Simulation summary

Task: estimate the r2SCAN+rVV10 result for the (0001) surface of Bi2Se in P-3m1.
Answer: electron work function 4.64 eV

Q: What does r²SCAN give for La2Rh6B(331) in Fm-3m, no. 225?
A: The electron work function is 3.62 eV.

Q: What does LDA give for the (041) surface of Hf2CuGe4 in Cmcm?
A: The electron work function is 4.94 eV.

Task: estimate the r²SCAN result for NbPd7(114) in I4/mmm, no. 139.
Answer: electron work function 4.98 eV

In experiments on Tb (hcp, P63/mmc), the work function is 3.09 eV (photoelectric).
Task: estimate the r2SCAN+rVV10 result for terbium(0001) in P63/mmc, no. 194.
Answer: electron work function 3.44 eV

Q: What does r²SCAN give for the (001) surface of NiCoS4 in P21/c?
A: The electron work function is 4.85 eV.

Q: What does r²SCAN give for the (31-1) surface of Ba3LaO4 in C2/m?
A: The electron work function is 2.52 eV.

Task: estimate the r²SCAN result for Y4Pd2InGe4(20-1) in C2/m, no. 12.
Answer: electron work function 3.94 eV

Task: estimate the r2SCAN+rVV10 result for TaAl5(10-10) in P6322, no. 182.
Answer: electron work function 4.17 eV

Q: What does r²SCAN give for TaMn2B4(110) in Immm, no. 71?
A: The electron work function is 4.48 eV.

Task: estimate the r²SCAN result for the (331) surface of C15 ZrFe2 in Fd-3m.
Answer: electron work function 3.60 eV

Task: estimate the r²SCAN result for La3Pd2Sn3(170) in Cmcm, no. 63.
Answer: electron work function 3.01 eV